[harmonic transition-state theory on optB88-vdW//rev-vdW-DF2] elementary step AlH(acac)* → AlH* + acac* over the Ru(0001) slab, acac: acetylacetonate (remark: the same calculation in rev-vdW-DF2 missed its lab check on barriers): log10 of the rate constant of the forward reaction in s⁻¹ at 200 °C = -2.5, log10 of the rate constant of the forward reaction in s⁻¹ at 300 °C = 0.0, log10 of the rate constant of the forward reaction in s⁻¹ at 400 °C = 1.7, common logarithm of the rate constant of the back reaction in s⁻¹ per site, at 300 °C and unit coverages = 10.7